SrGa2Al2 in I4/mmm was studied in DFT (r2SCAN), where its G-modulus equals 40 GPa and its Young's modulus equals 98 GPa. Within r²SCAN+rVV10, AgSn2As3 in Imm2, no. 44 (spin-paired calculation) is found to have a heat of formation of -0.02 eV atom⁻¹. Within the study of adsorption in HSE06 (starting from r²SCAN's structures), a (001)-oriented surface of layered perovskite Sr2MoO4 in I4/mmm, no. 139 (slab: large) is found to have a ΔE_ads(CO) at the HSE06 level of -1.05 eV. The (12-1) surface of Fe7Co4Ga in P-1 was studied in DFT (r2SCAN), where its γ_surf equals 2.43 J m⁻². Na6MnTe4 in P6_3mc, no. 186 was studied in r²SCAN+rVV10, where its G-modulus equals 8 GPa and its Young's modulus equals 23 GPa. Within DFT (r2SCAN), a (110)-oriented surface of ZrAuGa2 in P4/mmm, no. 123 is found to have a vacuum work function of 4.00 eV. Within DFT (r2SCAN), a (01-15)-oriented surface of B13C2 in R-3m, no. 166 is found to have a vacuum work function of 5.00 eV. Within r²SCAN+rVV10, Sc4GaS2 in Cmcm is found to have a volume of 19.4 Å³/atom. Within DFT (r2SCAN), Cd2ZnTe2Se in Imm2, no. 44 is found to have a r2SCAN electronic dielectric constant of 7.39. Within DFT (r2SCAN), Ti2Pd5Pt5 in C2/m, no. 12 is found to have a volume of 15.0 Å³/atom. Cs4Mg3Cl10 in I4/mmm, no. 139 was studied in r²SCAN+rVV10, where its bulk modulus K equals 31 GPa. Within r²SCAN+rVV10, Hf2SiSe2 in R-3m, no. 166 is found to have a net magnetic moment μ of 0.00 μB/atom. Within DFT (r2SCAN), NiAs-type VP is found to have a mass density of 4.86 g/cc, a signed distance to the hull of all other phases (positive above) of -65 meV/atom, a crystal binding energy relative to isolated atoms of 4.95 eV atom⁻¹ and a DOS at the Fermi level of 0.38 per eV per atom. Experiment gives VP (P63/mmc) a density of 4.7 g/cm³ (hexagonal). Within DFT (r2SCAN), a (21-31)-oriented surface of La3Rh2 in R-3, no. 148 is found to have a γ_surf of 0.80 J m⁻². Within DFT (r2SCAN), TiMo in Cmmm, no. 65 is found to have a net magnetic moment μ of 0.00 μB/atom. β-Mg3As2 in P-3m1 (no spin) was studied in r²SCAN+rVV10, where its mass density equals 3.52 g/cc and its crystal binding energy relative to isolated atoms equals 3.07 eV atom⁻¹. As measured, Mg3As2 (phase not stated) has a density of 3.148 g/cm³ (298 K, cubic).